Simulation summary

At the r2SCAN level, tetragonal AgF3Rb (I4/mcm) shows a −ε′/ε″ (633 nm) of 1.7 and a percentage of solar radiation absorbed by an opaque slab of 38 %.